{"compound": "rhombohedral BeK4As2", "space_group": "#166", "system": "neutral vacant Be site (Va(Be)), periodic cell with 49 atoms", "method": "hybrid DFT (HSE06)", "theoretical E_gap (HOMO-LUMO) [eV]": 0.953}
{"compound": "tetragonal NbRuO4", "space_group": "#109", "system": "(110) facet, 9.6 Å thick", "method": "SOGGA", "remark": "doubtful: it includes the strain energy of another functional's geometry", "surface energy σ [J m⁻²]": 1.36}
{"compound": "anatase-type tin dioxide", "space_group": "#141", "method": "DFT (r2SCAN)", "unit-cell edge length a [angstrom]": 4.005, "unit-cell parameter c [angstrom]": 10.23}
{"compound": "VNi6Si", "space_group": "P4/mmm", "system": "Pt substituting for Ni (next to 8 Ni and 4 Si), 8.33% Pt", "method": "WC", "remark": "doubtful: the average over energy may be far from the value at the Fermi level itself, and can even change the other way", "mean density of states in a window of roughly ±0.4 eV centred on E_F [states/eV per atom]": 0.854}
{"compound": "rhombohedral MoVTi2C4", "space_group": "#160", "system": "Mn at the vanadium position (Mn(V)), 1 in every 4 substituted", "method": "DFT (r2SCAN)", "unit-cell edge length a [angstrom]": 3.036, "unit-cell parameter c [angstrom]": 29.68, "average of the 6 shortest interatomic distances from the doping site [angstrom]": 2.088, "relative change in volume per atom [%]": 0.138}
{"compound": "orthorhombic ZnBeTe2", "space_group": "#31", "method": "DFT (LDA)", "theoretical largest energy gap near the Fermi level [eV]": 1.846, "theoretical E_gap (HOMO-LUMO) [eV]": 1.846}
{"compound": "hexagonal scandium monoselenide", "space_group": "#187", "system": "(11-20) facet, 9.0 Å thick", "method": "r²SCAN+rVV10", "mean density of states in a window of roughly ±0.2 eV centred on E_F [states/eV per atom]": 0.445}
{"compound": "orthorhombic CuSbSe", "space_group": "#62", "system": "(010) facet, 4.1 Å thick", "method": "DFT (r2SCAN)", "⟨d_NN⟩ [angstrom]": 2.410, "extent of the slab's atomic coordinates along the surface normal [angstrom]": 2.430, "closest atom–atom distance [angstrom]": 2.306}
{"compound": "Zr2Ti2BiSb", "space_group": "I4mm", "system": "(100) surface, 7.9 Å film", "method": "DFT (PBEsol)", "E_vac − E_F [eV]": 3.90}
{"compound": "ScSbS3", "space_group": "P21/m", "system": "sheet, 1 layer", "method": "rev-vdW-DF2", "directionally averaged hole effective mass (harmonic mean) [m₀]": 0.757}
{"compound": "rhombohedral Sc2GeSe4", "space_group": "#160", "system": "neutral Li at an interstitial site (Li(i)), 28-atom cell, μ_i = μ_i(pure element)", "method": "optB88-vdW", "remark": "doubtful: it includes the strain energy of another functional's geometry", "E_f [eV]": -1.59}
{"compound": "hexagonal Al3Pd2PtZr3", "space_group": "#189", "method": "PET-OMat-S (machine-learned potential)", "remark": "doubtful: it relaxed to a cell whose proportions differ from the given one's by over 8%", "lowest zone-centre optic mode frequency (negative when imaginary) [cm⁻¹]": 94.90}
{"compound": "Pt5NiGe4", "space_group": "Amm2", "system": "(010) surface, 3.5 Å film", "method": "DFT (PBEsol)", "remark": "doubtful: the gap is so narrow that the bands may be crossed or inverted", "theoretical lowest direct bandgap [eV]": 0.067}
{"compound": "tetragonal Cu2AgY5", "space_group": "#140", "system": "neutral C at an interstitial site (C(i)), 32-atom cell, μ_i = μ_i(pure element)", "method": "DFT (r2SCAN)", "E_f [eV]": -0.35}
{"compound": "Ru2CoNiGe4", "space_group": "Cm", "system": "(010) surface, 9.3 Å film", "method": "hybrid DFT (HSE06)", "remark": "doubtful: it includes the strain energy of another functional's geometry", "surface energy σ [J m⁻²]": 1.78}
{"compound": "tetragonal CuAuYSi2", "space_group": "#119", "method": "DFT (PBEsol)", "formation energy [eV/atom]": -0.67}
{"compound": "Ni4Si", "space_group": "I4/m", "system": "(110) surface, 15.3 Å film", "method": "DFT (LDA)", "mean density of states in a window of roughly ±0.2 eV centred on E_F [states/eV per atom]": 1.185}
{"compound": "monoclinic Al2Zn3Mg2", "space_group": "#12", "system": "(010) facet, 10.2 Å thick", "method": "optB88-vdW", "remark": "doubtful: it includes the strain energy of another functional's geometry", "surface energy σ [J m⁻²]": 0.85}
{"compound": "tetragonal SnAu2", "space_group": "#139", "system": "(110) facet, 13.1 Å thick", "method": "DFT (LDA)", "theoretical E_gap [eV]": 0.00}
{"compound": "monoclinic TbH2O2Cl", "space_group": "#11", "system": "(010) facet, 3.6 Å thick", "method": "hybrid DFT (HSE06)", "remark": "not the ground state; doubtful: it includes the strain energy of another functional's geometry", "surface energy σ [J m⁻²]": 0.14}
{"compound": "Sr2InNbO6", "space_group": "P21/c", "system": "Zr substituting for Nb, 1 in 4", "method": "r²SCAN+D3(BJ)-ATM", "remark": "doubtful: it includes the strain energy of another functional's geometry", "substitution energy [eV]": 1.14}
{"compound": "tetragonal Al5Ni2RhRu2", "space_group": "#99", "method": "PET-OMat-S (machine-learned potential)", "lowest zone-centre optic mode frequency (negative when imaginary) [cm⁻¹]": 82.28}
{"compound": "NaCl-type neptunium monophosphide", "system": "Se at the P position (Se(P)), 12.5% Se substitution", "method": "DFT (PBEsol)", "mean density of states in a window of roughly ±0.4 eV centred on E_F [states/eV per atom]": 2.987, "spin polarization ratio near the Fermi energy [%]": 84.63, "net magnetic moment of the simulation cell (spin only) [Bohr magnetons]": 29.51, "maximum local spin moment [Bohr magnetons]": 3.207}
{"compound": "orthorhombic ordered Si0.5Sn0.5", "space_group": "#58", "system": "(010) facet, hydrogen-terminated film, 12.7 Å thick", "method": "hybrid DFT (HSE06)", "EA [eV]": 3.33}